{"formula": "m-HfO2", "case": "Nb_{Hf}–Si_{Hf} center, net spin moment: 1 μB for charge 0, 2 μB for charge -1, metastable defect configuration for charge -1", "xc": "HSE06", "remark": "the host also self-traps holes; such values missed their lab check", "emission width at 0 K (hole capture at charge -1) [eV]": 0.54}
{"formula": "diamond cubic Si", "sg": "Fd-3m, No. 227", "case": "Bi_{Si}–Se_{Si} center, M_tot = 0 μ_B at q = +1, M_tot = 1 μ_B at q = 0", "xc": "r2SCAN", "remark": "it has rearranged away from the named sites; such values missed their lab check", "emission width at 0 K (electron capture at charge +1) [eV]": 0.06, "emission width at 0 K (hole capture at charge 0) [eV]": 0.07}
{"formula": "rutile TiO2", "sg": "P4_2/mnm, No. 136", "case": "Pt_{Ti} defect, M_tot = 1 μ_B at q = -1, M_tot = 0 μ_B at q = -2", "xc": "HISS", "remark": "the spin is unsure; a lower electronic state was found; depends on the cell's size; the host also self-traps holes; such values missed their lab check", "emission width at 0 K (hole capture at charge -2) [eV]": 0.49}
{"formula": "bixbyite In2O3", "sg": "Ia-3", "case": "Sn on In's site next to a vacancy of O, on the In site with 6 O neighbours at a mean 2.19 Å, net spin 0 μB at charge +3 and 1 μB at charge +2", "xc": "HISS", "remark": "one charge is never the lowest (negative U); the pair isn't bound at some charges; the host also self-traps holes; such values missed their lab check", "emission width at 0 K (hole capture at charge +2) [eV]": 0.45}
{"formula": "Hf1 O4 Zr1", "sg": "Pc, No. 7", "case": "Sb_{Hf} defect, net spin moment: 0 μB for charge -3, 1 μB for charge -4, metastable defect configuration for charge -4", "xc": "HSE06", "remark": "one charge is never the lowest (negative U); the same atoms are lower as another defect; the host also self-traps holes; such values missed their lab check", "emission width at 0 K (hole capture at charge -4) [eV]": 0.53}
{"formula": "C", "sg": "Fd-3m", "case": "Al on C's site next to a vacancy of C, net spin 1 μB at charge -2 and 0 μB at charge -3", "xc": "HISS", "remark": "an unsure charge correction; such values missed their lab check", "emission width at 0 K (electron capture at charge -2) [eV]": 0.35, "emission width at 0 K (hole capture at charge -3) [eV]": 0.10}
{"formula": "alpha-quartz SiO2", "sg": "P3221", "case": "Mg on Si's site next to interstitial Li, net spin 1 μB at charge 0 and 0 μB at charge -1", "xc": "DD-r²SCAN", "remark": "such values missed their lab check", "emission width at 0 K (electron capture at charge 0) [eV]": 0.75, "emission width at 0 K (hole capture at charge -1) [eV]": 0.73}
{"formula": "wurtzite AlN", "case": "K_{Al} defect, M_tot = 0 μ_B at q = 0, M_tot = 1 μ_B at q = -1", "xc": "r2SCAN", "remark": "the spin is unsure; may be a broken-symmetry spin state; such values missed their lab check", "emission width at 0 K (hole capture at charge -1) [eV]": 0.38}